Compound & Space group & System & Method & Remark & Result \\
\hline
perovskite lanthanum lutetium oxide & - & Cl-on-O substitution (4-fold site), 8.33% Cl & HSE06 & doubtful & total magnetization of the cell 0.500 Bohr magnetons; largest local spin magnetic moment μ$_{spin}$ 0.070 Bohr magnetons \\
Ga$_6$PAs$_5$ & P3m1 & Si-on-Ga substitution (site 4 of 6), 1 in 18 & PBE & doubtful & energy of substitution 1.23 eV \\